Computed values

Calculations on orthorhombic LuTe3 in Cmcm (r2SCAN cell and atomic positions, with b > c > a) with r2SCAN + SOC (remark: without dispersion, so weakly bound layers or chains may lie too far apart) yield a ballistic conductance per area (across the (111) plane) of 0.407 ×10¹⁵ S/m².

Calculations on the gas-phase reaction Co(tmeda)Cl2 → CoCl2 + tmeda (tmeda: tetramethylethylenediamine) with CCSD(T)//PBE0-D3(BJ) (remark: not checked against measurements) yield a reaction enthalpy at 298 K of 244.2 kJ/mol.

With rev-vdW-DF2//r2SCAN+rVV10, we obtain for the reaction Sr(CH3)* + F* + Al(CH3)3(g) → Sr(CH3)2* + AlF(CH3)2(g) at a top Sr atom (originally bonded to 7 F) on SrF2(111) (1.29 nm² cell) (remark: not checked against measurements) a reaction energy of the ligand's uptake of 1.06 eV.

With DD-RSH-CAM, we obtain for the point defect O_Ge in tetragonal ordered Ge0.25Si0.75 in P-4m2 (alloy with an ordered atomic arrangement) (remark: this method missed its lab check) a highest stable charge of 0.00 e and a lowest stable charge of -1 e.

Calculations on an N atom (in C2H6NSi; bonded to 2 C and Si; accepting an H bond from O) of the adsorbed product of the step O-SiH(NMe2)2* → O-SiH(NMeCH2)* + HNMe2 (earlier: SiH(NMe2)3 binds at O-H and loses NMe2 as HNMe2) on OH-terminated amorphous SiO2 (4.1 OH nm⁻²) (coverage = 0.69/nm2) with r2SCAN ΔSCF on r2SCAN+rVV10 geometries (remark: not checked against measurements; one small patch, and a learned potential made the glass; the surface is metastable, as it has a lower form; the product may have lower forms) yield a core-level N 1s binding-energy shift (relative to N bonded to 2 C and Si in gaseous SiH(NMe2)3) of 0.84 eV, an initial-state part of the N 1s shift (relative to N bonded to 2 C and Si in gaseous SiH(NMe2)3) of 1.60 eV and a final-state (screening) part of the N 1s shift (relative to N bonded to 2 C and Si in gaseous SiH(NMe2)3) of -0.76 eV.

Calculations on a surface N atom (bonded to 2 H and Si; accepting an H bond from N; level with the surface's top heavy atom; one of 9 alike) of NH2- and NH-covered beta-phase Si3N4(0001) (6.0 and 6.0 per nm², respectively) with r2SCAN on r2SCAN+rVV10 geometries yield a Bader charge of N (ground state) of -1.62 e and a Bader charge of N (with the core hole, counting its charge) of -1.42 e.

Calculations on the reaction [C6H5S]* + Hf(NMe2)4 → NMe2* + [C6H5S]Hf(NMe2)3 (Hf(NMe2)4 = tetrakis(dimethylamido)hafnium) at a full inhibitor layer of benzenethiol (bound by PhSH + OH* → C6H5S* + H2O; 4.2 per nm²) on amorphous HfO2 surface with an OH density of 6.7 nm⁻² (1.19 nm² periodic slab, gas held at 10 Pa) with transition-state theory on HSE06-D3(BJ)//r2SCAN+rVV10 (remark: not checked against measurements; from a constrained structure, not a true saddle; one patch of a glass that a learned potential made; with estimated vibrations) yield a log10 of the net rate per site in s⁻¹, ignoring competing reactions (150 °C) of -29.3, a log10 of the net rate per site in s⁻¹, ignoring competing reactions (250 °C) of -25.2 and a log10 of the net rate per site in s⁻¹, ignoring competing reactions (350 °C) of -22.4.

Calculations on Mo(CH2CHCH2)(a) → Mo(CH2CCH2)(a) + H(a) on the Mo(321) facet with harmonic transition-state theory on RPBE//rev-vdW-DF2 yield a log10 of the forward rate constant in s⁻¹ (200 °C) of 3.7, a log10 of the forward rate constant in s⁻¹ (300 °C) of 5.4, a log10 of the forward rate constant in s⁻¹ (400 °C) of 6.5 and a log10 of the backward rate constant in s⁻¹ (300 °C, per site at unit coverages) of 3.8.

With r2SCAN ΔSCF on r2SCAN+rVV10 geometries, we obtain for a surface Ir atom (bonded to 9 Ir, and to C of the adsorbate; 0.2 Å above the adsorbate-free surface's top heavy atom; one of 2 alike) beside reacted CoCp(CO)2 (split into C5H5Co (on Ir) and 2 × CO (on Ir)) on adsorbate-free Ir(111) (coverage = 0.98/nm2) (remark: its lab check passed, but had no case like this; other products may be lower) a core-level Ir 4f7/2 binding energy (from the Fermi level, calibrated to one measured line) of 61.13 eV, a core-level Ir 4f7/2 binding-energy shift (relative to the substrate's own line) of 0.32 eV, an initial-state part of the Ir 4f7/2 shift (relative to the substrate's own line) of -0.03 eV and a final-state (screening) part of the Ir 4f7/2 shift (relative to the substrate's own line) of 0.35 eV.

Calculations on Ge (Fd-3m) doped with 0.463 at.% substitutional Te (2.0×10²⁰ cm⁻³) (periodic arrangement of neutral dopant atoms, undoped bulk r2SCAN cell dimensions, without spin-orbit coupling, E_CBM evaluated at L) with LAK on r2SCAN geometries (remark: not checked against measurements; its carriers are neither clearly free nor bound) yield an energy of the conduction valley at Γ relative to the band edge (undoped host) of 0.032 eV, an energy of the conduction valley at 0.81 of the way from Γ to X relative to the band edge (undoped host) of 0.301 eV and a change on doping in the energy of the conduction valley at 0.81 of the way from Γ to X relative to the band edge of 0.008 eV.

Calculations on an O atom (bonded to 4 In; 3.21 Å from the defect) at an O vacancy holding one H (charge +1; as H on metal; the missing O was bonded to 1 In and 2 Zn; nearest metals Zn at 2.0 Å, In at 2.1 Å, Zn at 2.3 Å, Ga at 2.8 Å and Ga at 3.0 Å) in InGaZnO4 in the amorphous state with r2SCAN meta-GGA (remark: not checked against measurements; a learned potential made the glass; without the cell's charged background, about 0.2 eV higher per unit of positive charge; with the core hole its sign may differ) yield an initial-state O 1s binding-energy shift (relative to its element's mean in the defect-free film) of 0.07 eV and an initial-state O 1s binding-energy shift (relative to the same atom without the defect) of 0.07 eV.

With PBEsol on r2SCAN geometries, we obtain for Co solute in hexagonal WC in P-6m2 (Δμ_i ≤ 0 and vacancy E_f ≥ 0 as the only bounds on the rich limits, no limits from other compounds) (remark: not checked against measurements) an equilibrium activation energy of diffusion as an interstitial, from its most stable site (W-rich) of 5.84 eV and an equilibrium activation energy of diffusion as an interstitial, from its most stable site (C-rich) of 6.33 eV.

With LAK on r2SCAN geometries, we obtain for an O atom (bonded to 2 Ga and 1 Zn; 2.43 Å from the defect) at an O vacancy (charge +2; the missing O was bonded to 2 In, 1 Ga and 1 Zn; nearest metals Ga at 2.1 Å, In at 2.3 Å, Zn at 2.5 Å, In at 2.7 Å and Ga at 3.6 Å) in amorphous In-Ga-Zn oxide (In:Ga:Zn = 1:3:2) (remark: such values missed their lab check; a learned potential made the glass; includes a lasting rearrangement of the glass) a quadrupole coupling C_Q of ¹⁷O of 4.58 MHz.

With LAK, we obtain for anti-rutile Ti2N (remark: not checked against measurements) a product ρλ of resistivity and mean free path (constant mean free path, along a) of 20.5 ×10⁻¹⁶ Ω m², a product ρλ of resistivity and mean free path (constant mean free path, along c) of 7.34 ×10⁻¹⁶ Ω m² and a product ρλ of resistivity and mean free path (constant mean free path, averaged over directions) of 12.8 ×10⁻¹⁶ Ω m².

Calculations on the Frank partial of interstitial type in SiC in F-43m (Burgers vector 1/3⟨111⟩, line along ⟨110⟩, fault plane (111), lowest core structure found, dipole array with cores 15 Å apart) with r2SCAN meta-GGA (remark: the same calculation in HSE06 missed its lab check; the cell has little or no gap, so it may not be converged; bands overlap or are partly filled) yield a highest filled level above the bulk valence band (over both cores, with a bulk gap of 1.72 eV) of 1.93 eV and a lowest empty level above the bulk valence band (over both cores, with a bulk gap of 1.72 eV) of 1.92 eV.

Calculations on Hf(OEt)4 adsorbed on bare β-Mo2N(001) (molecularly adsorbed at 0.69 per nm²) with vdW-DF2 (remark: the same calculation in r2SCAN+rVV10 missed its lab check; counts from the monomer, though the vapour can be largely dimers; the surface is metastable, as it has a lower form) yield an adsorption energy (negative if bound) of -3.01 eV.